Simulation summary

ordered Al0.5Ga0.5PTe3Se (space group P1, triclinic) by PBEsol+D3(BJ)+SOC (remark: doubtful: it includes the strain energy of another functional's geometry) -> E_mix (ref. AlPTe3Se and GaPTe3Se, both P1) 0.046 meV atom⁻¹